Calculated properties

| crystal | case | functional | remark | result |
|---|---|---|---|---|
| parallel bilayer of GaS on H-MoTe2 in AbA BccB stacking | stacking order: bottom → top, anions: uppercase, in-plane lattices: strained to match | rev-vdW-DF2 in Quantum ESPRESSO on VASP's geometries | not checked against measurements | electrostatic potential difference (vacuum above minus vacuum below) -39.8 mV |
| bilayer of α-In2Se3-type In2S3 (fourfold side down) in AbBcA AbBcA stacking | atomic planes listed from the bottom, A/B/C for anions and a/b/c for cations | rev-vdW-DF2 | not checked against measurements; rough, as the gap is nearly or fully closed; a layer's own planes slip at some shifts, so it may keep its form only by symmetry | electrostatic potential difference (vacuum above minus vacuum below) -2525.1 mV |
| antiparallel bilayer of WS2 on MoS2 in AbA AcA stacking | stacking order: bottom → top, anions: uppercase, in-plane lattices: strained to match | HSE06-D3(BJ) on r²SCAN+rVV10 geometries | not checked against measurements | electrostatic potential difference (vacuum above minus vacuum below) 8.6 mV |
| antiparallel CdBr2/InSe heterobilayer with AbbA BaC stacking (CdBr2 on top) | stacking order: bottom → top, anions: uppercase, in-plane lattices: strained to match | optB86b-vdW | not checked against measurements | electrostatic potential difference (vacuum above minus vacuum below) 60.4 mV; wavenumber of the rigid-layer shear mode 12.5 1/cm; rigid-layer breathing mode frequency 25.1 1/cm |
| stack of α-In2Se3 (fourfold side down), α-In2Se3 (fourfold side down) and α-In2Se3 (fourfold side up) (bottom to top) in AbBcA CbBaC AcBbA stacking | atomic planes listed from the bottom, A/B/C for anions and a/b/c for cations | LDA | not checked against measurements; rough, as the gap is nearly or fully closed | electrostatic potential difference (vacuum above minus vacuum below) -776.6 mV; out-of-plane 2D polarisation (positive upwards) -6.876 pC/m |
| an antiparallel bilayer of HfS2 in AbC AcB stacking | under a vertical pressure of 4 GPa, sites lettered from the bottom, anions in capitals | rev-vdW-DF2 | not checked against measurements | electrostatic potential difference (vacuum above minus vacuum below) 42.0 mV; wavenumber of the rigid-layer shear mode 22.3 1/cm; rigid-layer breathing mode frequency 52.3 1/cm; mean on-site electrostatic potential of the top layer with respect to that of the bottom layer 28.3 mV |
| 5-layer stack of BN in Ab Bc Ab Ca Ac stacking | atomic planes listed from the bottom, A/B/C for anions and a/b/c for cations | HSE06-D3(BJ) on r²SCAN+rVV10 geometries | not checked against measurements | electrostatic potential difference (vacuum above minus vacuum below) -122.8 mV; out-of-plane 2D polarisation (positive upwards) -1.087 pC/m |
| a parallel bilayer of H-MoTe2 in AbA BcB stacking | under a vertical pressure of 4 GPa, sites lettered from the bottom, anions in capitals | HSE06-D3(BJ) on r²SCAN+rVV10 geometries | not checked against measurements | electrostatic potential difference (vacuum above minus vacuum below) -105.9 mV |
| a bilayer of H-WSTe (Te-W-S from the bottom) on MoSe2 midway between AbA BcB and AbA CaC stacking | sites lettered from the bottom, anions in capitals, strained to a common lattice | rev-vdW-DF2 | not checked against measurements | electrostatic potential difference (vacuum above minus vacuum below) -1245.9 mV |
| bilayer of MoSSe (S-Mo-Se from the bottom) on WSe2 midway between AbA BcB and AbA CaC stacking | stacking order: bottom → top, anions: uppercase, in-plane lattices: strained to match | optB86b-vdW | not checked against measurements | electrostatic potential difference (vacuum above minus vacuum below) 610.8 mV |
| parallel bilayer of HfS2 on ZrS2 in AbC CaB stacking | stacking order: bottom → top, anions: uppercase, in-plane lattices: strained to match | optB86b-vdW | not checked against measurements | electrostatic potential difference (vacuum above minus vacuum below) 38.7 mV |
| a parallel bilayer of InSe in AbbA BccB stacking | sites lettered from the bottom, anions in capitals | optB86b-vdW | not checked against measurements | electrostatic potential difference (vacuum above minus vacuum below) -9.7 mV; wavenumber of the rigid-layer shear mode 13.0 1/cm; rigid-layer breathing mode frequency 23.1 1/cm; mean on-site electrostatic potential of the top layer with respect to that of the bottom layer -9.9 mV |
| bilayer of GaSe-type In2SSe (Se-In-In-S from the bottom) on InSe in AbbA BaaB stacking | stacking order: bottom → top, anions: uppercase, in-plane lattices: strained to match | HSE06-D3(BJ) on r²SCAN+rVV10 geometries | not checked against measurements | electrostatic potential difference (vacuum above minus vacuum below) -182.2 mV |
| parallel heterobilayer of PtSe2 on HfSe2 with AbC AbC stacking | stacking order: bottom → top, anions: uppercase, in-plane lattices: strained to match | HSE06-D3(BJ) on r²SCAN+rVV10 geometries | not checked against measurements | electrostatic potential difference (vacuum above minus vacuum below) -80.5 mV |
| an antiparallel bilayer of SnSe2 on GaSe in AbbA CbA stacking | sites lettered from the bottom, anions in capitals, strained to a common lattice | optB86b-vdW | not checked against measurements | electrostatic potential difference (vacuum above minus vacuum below) -85.0 mV; wavenumber of the rigid-layer shear mode 15.6 1/cm; rigid-layer breathing mode frequency 25.5 1/cm |
| 5-layer stack of MoS2 in AbA CaC BcB CaC AcA stacking | atomic planes listed from the bottom, A/B/C for anions and a/b/c for cations | HSE06-D3(BJ) on r²SCAN+rVV10 geometries | not checked against measurements | electrostatic potential difference (vacuum above minus vacuum below) 50.7 mV; out-of-plane 2D polarisation (positive upwards) 0.449 pC/m |